First-principles data

monoclinic HfO2 (P21/c), Te on O's site, charge +2, on the O site with 3 Hf at 2.04 to 2.14 Å, atom: Hf with 6 O at 2.02 to 2.44 Å and 1 Te at 2.60 Å, 2.5 Å from the defect; DFT-r2SCAN; QTAIM atomic charge of Hf in the ground state 2.46 e; change in Hf Bader charge relative to the perfect crystal -0.19 e